Calculated properties

With r²SCAN, we obtain for MoHfN₂ in P6̄m2, No. 187 an electronic density of states near the Fermi level (within about 0.2 eV) of 0.231 states/eV per atom and a mean magnitude of the group velocity on the Fermi surface of 2.235 10⁵ m/s.
With PBE+D3(BJ), we obtain for NbVS₂Se₂ in P3m1, No. 156 an electronic density of states near the Fermi level (within about 0.2 eV) of 0.621 states/eV per atom, a spin polarisation in the vicinity of the Fermi level of -18.54 % and a largest atomic spin magnetic moment of 0.809 μ_B.
Calculations on Co₂LaSi in R3̄m, No. 166 with GGA-PBE yield an electronic density of states near the Fermi level (within about 0.2 eV) of 0.867 states/eV per atom and a mean magnitude of the group velocity on the Fermi surface of 2.363 10⁵ m/s.
With GGA-PBE, we obtain for Al₂Cu₄AgNi in R3m, No. 160 an electronic density of states near the Fermi level (within about 0.2 eV) of 0.308 states/eV per atom.
Calculations on Fe2Co3Ag3 in P4mm (+0.75% uniaxial strain along [001]) with GGA-PBEsol yield an electronic density of states near the Fermi level (within about 0.2 eV) of 0.782 states/eV per atom and a largest atomic spin magnetic moment of 2.828 μ_B.
Calculations on Zr₂Hf₂C₃N in R3̄m, No. 166 (+0.5% biaxial strain in the (0001) plane) with r²SCAN yield an electronic density of states near the Fermi level (within about 0.2 eV) of 0.136 states/eV per atom, a strain energy E_s of 0.989 meV per atom and a half-trace of the in-plane stress tensor (compression negative) of 2.696 GPa.
Calculations on MoW₂Si₆ in C2/m, No. 12 with DFT-LDA (remark: doubtful) yield an electronic density of states near the Fermi level (within about 0.2 eV) of 0.092 states/eV per atom.
Calculations on NbSnSr₂O₆ in P4/mmm, No. 123 with BLYP yield an electronic density of states near the Fermi level (within about 0.2 eV) of 0.081 states/eV per atom.